Simulation summary

Crystal & Symmetry & Case & expt. & Theory & Remark & Ionisation energy (IE) of the most stable crystal face calculated with HSE06 [eV] & E$_{vac}$ − E$_C$ (HSE06) [eV] \\
\hline
Ac$_2$MgSiN$_4$ (1 3 0) surface & I$\bar{4}$ & - & - & HSE06, as a correction to r2SCAN+rVV10 & a learned potential puts a cut that couldn't be used 0.29 J/m² lower; the crystal distorts in a learned potential & 2.26 & -0.75 \\
K$_2$Ra$_2$BaO$_4$ (0001) surface & R$\bar{3}$m & - & - & HSE06, as a correction to r2SCAN & - & 1.52 & -1.85 \\
RbSc$_3$Ta$_2$W$_2$O$_{16}$ (1 0 0) surface & P2/c & - & - & HSE06, as a correction to r2SCAN & - & 4.09 & -0.88 \\
Cu2CdGeTeS3 & Cm & (11-2) surface & - & HSE06, as a correction to r2SCAN+rVV10 & a learned potential puts a cut that couldn't be used 0.12 J/m² lower & 5.52 & 4.28 \\
Lu$_2$Sc$_2$C$_3$ (1 0 0) surface & I2$_1$3 & - & - & HSE06, as a correction to r2SCAN+rVV10 & - & 3.40 & 2.30 \\
BaH$_2$S$_4$ (1 0 0) surface & P2$_1$ & - & - & HSE06, as a correction to r2SCAN+rVV10 & - & 5.05 & 2.40 \\
LuMgAl3Te3S4 & P-3m1 & (0001) surface & - & HSE06, as a correction to r2SCAN+rVV10 & about 2.3 eV more on a face of like energy & 5.54 & 2.91 \\
ordered K$_2$Se$_{0.5}$S$_{0.5}$ (1 0 1) surface & P4/mmm & - & - & HSE06, as a correction to r2SCAN & - & 3.82 & 0.74 \\
CrTiMoO$_8$ (0 0 1) surface & P2$_1$/m & - & - & HSE06, as a correction to r2SCAN+rVV10 & - & 9.61 & 6.52 \\
CdTe (1 1 1) surface & Pm$\bar{3}$n & - & CdTe (F-43m): ionisation energy = 5.9 eV (sum of gap and electron affinity), electron affinity = 4.28 eV (p-type) & HSE06, as a correction to r2SCAN+rVV10 & - & 5.49 & 3.96 \\
In$_{2}$P$_{2}$Se$_{3}$S$_{5}$(001) slab & P2$_{1}$, monoclinic & - & - & HSE06, as a correction to r2SCAN+rVV10 & about 0.4 eV less on a face of like energy & 6.97 & 4.11 \\